Simulation summary

r²SCAN predicts that merwinite (MgCa3Si2O8) has an electron effective mass along [100] of 0.46 m_e, an effective electron mass in the b direction of 0.48 m_e and a conduction-band effective mass along c of 0.54 m_e.